Simulation summary

[r2SCAN meta-GGA] CuAu-I ordered InGaAs2 [P-4m2], Be on Ga's site next to Si on In's site, In and Ga in alternate (001) planes (the real alloy is mostly random), charge 0, C1 symmetry, local vibrational mode: the 5th highest of 6: harmonic vibrational wavenumber = 349 cm^-1, ω_harm (defect ²⁸Si → ³⁰Si) = 340 cm^-1
[r2SCAN meta-GGA] wurtzite GaN [P6₃mc, No. 186], B_{Ga}, charge +1, C3v symmetry, local vibrational mode: the 6th highest of 6, 2-fold degenerate, in a phonon gap (remark: its lab check passed, but had no case like this): harmonic vibrational wavenumber = 411 cm^-1, harmonic LVM frequency for ¹⁰B instead of ¹¹B at the defect B site = 415 cm^-1
[PBEsol at r2SCAN's lattice] monoclinic ZrO₂ [P2₁/c, No. 14], C_{O}-Ca_{Zr} complex, charge +4, at a 3-fold site of O, C1 symmetry, local vibrational mode: the 3rd highest of 4, mostly of atoms other than the defect's C (remark: its lab check passed, but had no case like this): harmonic vibrational wavenumber = 1077 cm^-1
[DFT (PBEsol)] SiO₂ (amorphous, surface OH: 4.1 nm⁻²), band of the antisymmetric deformation of CH3 bonded to C (mixed with the bend of CH bonded to two C and Ru; 3 modes per cell) at the reacting site before the step O-H* + O-Ru(EtCp)* → (O)2Ru* + EtCpH (earlier: Ru(EtCp)(dmpd) binds at O-H and loses dmpd as Hdmpd; dmpd = 2,4-dimethylpentadienyl), supercell cross-section 1.5 nm² (remark: such values missed their lab check in r2SCAN+rVV10; one small patch, and a learned potential made the glass): intensity-weighted mean harmonic frequency = 1439 cm^-1
[r2SCAN meta-GGA] bixbyite Y₂O₃, Si_{Y}-Hᵢ complex, charge 0, C3 symmetry, local vibrational mode: the highest of 4, mainly a stretch of Si-H (remark: the structure may be metastable in r2SCAN): harmonic vibrational wavenumber = 2342 cm^-1, wavenumber ν̃ in the harmonic approximation for ²H on the defect's H site = 1685 cm^-1, ω_harm (defect ²⁸Si → ³⁰Si) = 2339 cm^-1
[PBEsol at r2SCAN's lattice] cubic ZnS, Ag_{Zn}-Hᵢ complex, charge 0, C3v symmetry, local vibrational mode: the 3rd highest of 4, mostly of atoms other than the defect's H, 2-fold degenerate, in a phonon gap (remark: its lab check passed, but had no case like this): harmonic wavenumber for a supercell of 64 lattice sites with single-k-point sampling = 258 cm^-1
[DFT (PBEsol)] hydroxylated α-Al₂O₃(0001) slab bearing 15.3 bridging OH per square nanometer of surface, band of the bend of OH bonded to two Al (mixed with the bend of CH bonded to two C; the 4th highest in wavenumber of 4 such; one mode per cell) at the reacting site after the step O-H* + Hf(MeCp)2Me(OMe) → O-Hf(MeCp)2(OMe)* + CH4, supercell cross-section 1.4 nm² (remark: such values missed their lab check in r2SCAN+rVV10; the product may have lower forms; less sure, as it couples to atoms that were held): ω_harm = 606 cm^-1
[PBEsol at r2SCAN's lattice] cubic AlAs, C_{As}-V_{As} complex, charge +2, Cs symmetry, local vibrational mode: the highest of 8, mainly a stretch of Al-C (remark: the structure may be metastable in r2SCAN): harmonic wavenumber for a supercell of 64 lattice sites with single-k-point sampling = 701 cm^-1
[r2SCAN+rVV10] uncovered (0001) face of ruthenium, band of the C-H stretch of CH3 bonded to C (the higher in wavenumber of 2 such; one mode per cell) at the reacting site after the step AlMe2(OiPr) → AlMe(OiPr)* + Me*, supercell cross-section 1.0 nm² (remark: such values missed their lab check in r2SCAN+rVV10; the product may have lower forms): ω_harm = 3043 cm^-1, anharmonicity-corrected wavenumber (Morse model) = 2915 cm^-1, ν̃_harm with H replaced by ²H = 2231 cm^-1
[DFT (PBEsol)] InGaZnO₄ (amorphous, surface OH: 6.9 nm⁻²), band of the antisymmetric deformation of CH3 bonded to C (mixed with the scissor of CH2 bonded to C and N; 4 modes per cell) at the reacting site before the step O-H* + O-SiH2(NEt2)* → (O)2SiH2* + HNEt2 (earlier: SiH2(NEt2)2 binds at O-H and loses NEt2 as HNEt2), supercell cross-section 1.2 nm² (remark: such values missed their lab check in r2SCAN+rVV10; one small patch, and a learned potential made the glass): intensity-weighted mean harmonic frequency = 1411 cm^-1
[r2SCAN+rVV10] bare Si(001) slab with the (2×1) reconstruction, band of the antisymmetric Si-H stretch of SiH2 bonded to Cl and Ge (one mode per cell) at the reacting site after the step SiH3Cl(g) → SiH2Cl* + H* (at neighbouring atoms of two dimers in one row (bare Si and bare Ge)), supercell cross-section 2.4 nm² (remark: the product may have lower forms): ω_harm = 2228 cm^-1, anharmonicity-corrected wavenumber (Morse model) = 2149 cm^-1, ν̃_harm with H replaced by ²H = 1612 cm^-1
[r2SCAN+rVV10] β-Si3N4(0001) with 6.0 NH2 and 6.0 NH per nm², band of the Si-N stretch of NH2 bonded to Si (mixed with the motion of the slab's own bonds; the lower in wavenumber of 2 such; one mode per cell) at the reacting site after the step N-H* + Hf(NMe2)4 → N-Hf(NMe2)3* + HNMe2, 1.5 nm² cell (remark: such values missed their lab check in r2SCAN+rVV10; the product may have lower forms; less sure, as it couples to atoms that were held): ω_harm = 814 cm^-1, ν̃_harm with H replaced by ²H = 779 cm^-1
[r2SCAN+rVV10] uncovered (111) face of iridium, band of the antisymmetric N-C stretch of CH3 bonded to N (the highest in wavenumber of 3 such; one mode per cell) at the reacting site after the step Ti(NMe2)4 → Ti(NMe2)3* + NMe2*, supercell cross-section 1.0 nm² (remark: such values missed their lab check in r2SCAN+rVV10; the product may have lower forms): ω_harm = 1168 cm^-1
[HSE06 hybrid DFT] diamond-cubic Ge [Fd3̄m, No. 227], N_{Ge}-Sn_{Ge} complex, at the measured lattice, charge -1, Cs symmetry, local vibrational mode: the highest of 2 (remark: the structure may be metastable in r2SCAN): harmonic wavenumber for a supercell of 64 lattice sites with single-k-point sampling = 649 cm^-1
[RPBE at r2SCAN's lattice] rutile SnO₂, F_{O}-N_{O} complex, charge 0, C2v symmetry, local vibrational mode: the 3rd highest of 3, in a phonon gap (remark: its lab check passed, but had no case like this): harmonic vibrational wavenumber = 427 cm^-1
[rev-vdW-DF2] uncovered (110) face of molybdenum, band of the wag of NH2 bonded to two Mo (mixed with the twist of NH2 bonded to two Mo; the higher in wavenumber of 2 such; one mode per cell) at the reacting site after the step N2H4 → NH2* + NH2* (N2H4 dissociates at its N-N bond), supercell cross-section 1.1 nm² (remark: such values missed their lab check in r2SCAN+rVV10; the product may have lower forms): ω_harm = 743 cm^-1
[r2SCAN meta-GGA] zincblende SiC, B_{Si}-P_{Si} complex, 3C polytype, charge 0, Cs symmetry, local vibrational mode: the 4th highest of 4, mainly a stretch of C-B, in a phonon gap (remark: its lab check passed, but had no case like this): harmonic vibrational wavenumber = 677 cm^-1, harmonic LVM frequency for ¹⁰B instead of ¹¹B at the defect B site = 683 cm^-1, harmonic wavenumber for ¹²C → ¹³C isotopic substitution at a site 1.77 Å from the B atom of the defect = 663 cm^-1
[PBEsol at r2SCAN's lattice] wurtzite AlN [P6₃mc, No. 186], V_{N}-Hᵢ complex, charge -1, C1 but nearly Cs symmetry, local vibrational mode: the highest of 3: harmonic vibrational wavenumber = 2055 cm^-1
[DFT (PBEsol)] uncovered (111) face of aluminum, band of the antisymmetric C-H stretch of CH3 bonded to N (4 modes per cell) at the reacting site after the step SiMe3* → SiMe2* + Me* (earlier: SiMe3(NMe2) dissociates at its bond to NMe2), supercell cross-section 1.1 nm² (remark: such values missed their lab check in r2SCAN+rVV10; the product may have lower forms): intensity-weighted mean harmonic frequency = 2972 cm^-1
[r2SCAN meta-GGA] polar orthorhombic HfO₂ [Pca2₁, No. 29], N_{O}-Si_{Hf} complex, charge +3, at a 3-fold site of O, C1 symmetry, local vibrational mode: the 2nd highest of 2 (remark: its lab check passed, but had no case like this): harmonic vibrational wavenumber = 845 cm^-1, ω_harm (defect ²⁸Si → ³⁰Si) = 836 cm^-1, harmonic vibrational frequency with ¹⁸O substituted for ¹⁶O at an O site 1.69 Å from the defect Si atom = 828 cm^-1
[r2SCAN+rVV10] bare β-Ga2O3(010), band of the antisymmetric deformation of CH3 bonded to Si (mixed with the umbrella of CH3 bonded to N; 6 modes per cell) at the reacting site after the step SiMe3(NMe2) → SiMe3* + NMe2*, 1.4 nm² cell (remark: such values missed their lab check in r2SCAN+rVV10; the product may have lower forms): intensity-weighted mean harmonic frequency = 1454 cm^-1, ν̃_harm with H replaced by ²H = 1049 cm^-1
[HSE06 at r2SCAN's lattice] zincblende GaAs, Si_{Ga}-V_{Ga} complex, charge -2, Cs symmetry, local vibrational mode: the highest of 3: harmonic wavenumber for a supercell of 64 lattice sites with single-k-point sampling = 405 cm^-1
[rev-vdW-DF2] W(110)-(2×1)-O surface, 0.5 ML O in threefold hollows, band of the umbrella of CH3 bonded to N (mixed with the antisymmetric deformation of CH3 bonded to N; 2 modes per cell) at the reacting site after the step SiMe3(NMe2) → SiMe3* + NMe2*, supercell cross-section 1.1 nm² (remark: such values missed their lab check in r2SCAN+rVV10; the product may have lower forms): intensity-weighted mean harmonic frequency = 1358 cm^-1